Calculated properties

Within DFT-LDA, Hf2Ni3CuAl2 [P3m1] is found to have a density of states within about 0.2 eV of the Fermi level of 0.460 states/eV per atom. Within r2SCAN meta-GGA, Mn2PdNiSb2 [R3m] (biaxial ε∥ = -1%, (0001) plane) is found to have a density of states within about 0.2 eV of the Fermi level of 0.282 states/eV per atom, a spin polarisation near the Fermi level of 45.10 % and a largest spin moment on one atom of 4.034 μB. SrAg6Si2 [P4/mmm] was studied in SCAN+rVV10, where its density of states within about 0.2 eV of the Fermi level equals 0.275 states/eV per atom. Within r2SCAN meta-GGA, MnCo2Pb [Fm-3m] is found to have a density of states within about 0.2 eV of the Fermi level of 0.656 states/eV per atom, a mean Fermi velocity of 3.921 10⁵ m/s, a spin polarisation near the Fermi level of -25.96 % and a largest spin moment on one atom of 3.591 μB. Within DFT (PBEsol), RuCo6Ag3 [P3m1] is found to have a density of states within about 0.2 eV of the Fermi level of 0.776 states/eV per atom, a spin polarisation near the Fermi level of -34.15 % and a largest spin moment on one atom of 1.762 μB. Within r²SCAN+SOC, Sn6SiGe3 [Imm2] is found to have a density of states within about 0.2 eV of the Fermi level of 0.068 states/eV per atom. Within GFN1-xTB (tight binding), AgCu2I4 [P-42m] (-1% biaxial strain in the (110) plane) is found to have a density of states within about 0.2 eV of the Fermi level of 1.151 states/eV per atom, an energy relative to the unstrained cell of 0.684 meV/atom and a mean in-plane stress, positive in tension of -0.413 GPa. Within DFT (PBEsol), Ga3BN2P2 [P3m1] (at 9 GPa) is found to have a density of states within about 0.2 eV of the Fermi level of 0.185 states/eV per atom. Within vdW-DF, TiNiGe4 [F222] is found to have a density of states within about 0.2 eV of the Fermi level of 0.548 states/eV per atom. Within DFT (PBEsol), Cu2Ir [Cmcm] is found to have a density of states within about 0.2 eV of the Fermi level of 0.877 states/eV per atom. MoGaO4 [Cmmm] was studied in DFT (PBEsol), where its density of states within about 0.2 eV of the Fermi level equals 0.245 states/eV per atom, its shear modulus (Hill average) equals 111.4 GPa, its Young's modulus (Hill average) equals 287.4 GPa, its Poisson's ratio (Hill average) equals 0.290, its longitudinal speed of sound in a polycrystal equals 7.862 km/s and its transverse speed of sound in a polycrystal equals 4.279 km/s. Within r2SCAN meta-GGA, Ti3Se4 [C2/m] (at 6 GPa) is found to have a density of states within about 0.2 eV of the Fermi level of 0.575 states/eV per atom, a spin polarisation near the Fermi level of 9.22 % and a largest spin moment on one atom of 0.330 μB. theta-Al2Cu [I4/mcm] (-2.25% uniaxial strain along [100], other dimensions held) was studied in OFR2, where its density of states within about 0.2 eV of the Fermi level equals 0.333 states/eV per atom. Within DFT (PBEsol), Ni3AgCuGa3 [Pmm2] (at 4 GPa) is found to have a density of states within about 0.2 eV of the Fermi level of 0.475 states/eV per atom. NaCu2LaAs2 [P-3m1] was studied in DFT (PBEsol), where its density of states within about 0.2 eV of the Fermi level equals 0.115 states/eV per atom. Within DFT (PBEsol), Pt2NiAg3 [C2/m] (fixed Pt2NiCu3 cell) is found to have a density of states within about 0.2 eV of the Fermi level of 0.524 states/eV per atom, a shear modulus (Hill average) of 117.8 GPa, a Young's modulus (Hill average) of 324.0 GPa, a Poisson's ratio (Hill average) of 0.375, a longitudinal speed of sound in a polycrystal of 5.884 km/s and a transverse speed of sound in a polycrystal of 2.628 km/s. TaMn4Au [F-43m] was studied in DFT (PBEsol), where its density of states within about 0.2 eV of the Fermi level equals 1.263 states/eV per atom, its spin polarisation near the Fermi level equals 52.04 % and its largest spin moment on one atom equals 0.419 μB. Within r²SCAN+rVV10, Ta6PtAl [Pm-3] is found to have a density of states within about 0.2 eV of the Fermi level of 1.084 states/eV per atom. Zr4C2PSe [P-6m2] (fixed Ti4C2PSe cell) was studied in r²SCAN+SOC, where its density of states within about 0.2 eV of the Fermi level equals 0.321 states/eV per atom. Within TM, BaLa2Ir [R-3m] (+1% (0001) biaxial strain, out-of-plane dimension fixed) is found to have a density of states within about 0.2 eV of the Fermi level of 0.943 states/eV per atom, a mean Fermi velocity of 2.861 10⁵ m/s, an energy relative to the unstrained cell of 1.446 meV/atom and a mean in-plane stress, positive in tension of 0.658 GPa. CoPtFe6 [P-6m2] was studied in r2SCAN meta-GGA (remark: not the ground state), where its density of states within about 0.2 eV of the Fermi level equals 0.611 states/eV per atom, its spin polarisation near the Fermi level equals -56.10 % and its largest spin moment on one atom equals 3.013 μB. HfTaSnS6 [P3m1] was studied in SCAN, where its density of states within about 0.2 eV of the Fermi level equals 0.254 states/eV per atom. Mo5Sb4 [I4/m] was studied in DFT (PBEsol), where its density of states within about 0.2 eV of the Fermi level equals 0.636 states/eV per atom. Ag7Cu [P4/mmm] (biaxial ε∥ = -1%, (110) plane) was studied in mBEEF, where its density of states within about 0.2 eV of the Fermi level equals 0.265 states/eV per atom. ZrTi3Co2Ge2 [Pm] was studied in r2SCAN meta-GGA, where its density of states within about 0.2 eV of the Fermi level equals 0.743 states/eV per atom. Within r2SCAN meta-GGA, YScTi4Co2 [Pm] (5 GPa) (remark: doubtful: the average over energy may be far from the value at the Fermi level itself, and can even change the other way) is found to have a density of states within about 0.2 eV of the Fermi level of 1.162 states/eV per atom. Hf2Mn4Al3 [P-3m1] (fixed Ti2Mn4Al3 cell) was studied in DFT-LDA, where its density of states within about 0.2 eV of the Fermi level equals 0.705 states/eV per atom, its spin polarisation near the Fermi level equals -73.82 %, its largest spin moment on one atom equals 1.110 μB, its magnetocrystalline anisotropy (positive for an easy axis) equals 0.169 meV/atom, its magnetocrystalline anisotropy per volume (positive for an easy axis) equals 2.133 MJ/m³ and its orbital moment of the most magnetic element equals 0.013 μB. Within MN15-L, Al4SnC2Se [P-6m2] is found to have a density of states within about 0.2 eV of the Fermi level of 0.122 states/eV per atom. Within LAK, TiVGe2 [Pmm2] (+1.5% biaxial strain in the (100) plane) is found to have a density of states within about 0.2 eV of the Fermi level of 0.578 states/eV per atom and a mean Fermi velocity of 4.695 10⁵ m/s. Within DFT (PBEsol), CaAgBi [P-6m2] (fixed CaAgSb cell) is found to have a density of states within about 0.2 eV of the Fermi level of 0.343 states/eV per atom. Within WC, TiCoPtAl [F-43m] (+2.4% uniaxial deformation along [001]) is found to have a density of states within about 0.2 eV of the Fermi level of 0.771 states/eV per atom, a mean Fermi velocity of 2.480 10⁵ m/s, a spin polarisation near the Fermi level of -1.22 %, a largest spin moment on one atom of 1.064 μB, a magnetocrystalline anisotropy (positive for an easy axis) of -0.062 meV/atom and a magnetocrystalline anisotropy per volume (positive for an easy axis) of -0.722 MJ/m³. Within AM05, Cu6InSn2 [C2/m] (fixed Au6InSn2 cell) is found to have a density of states within about 0.2 eV of the Fermi level of 0.407 states/eV per atom.